compound & symmetry & method & V/N [Å³ per atom] \\
\hline
aluminum gallium telluride (AlGaTe5) & I-4 & SCAN+rVV10 & 31.6 \\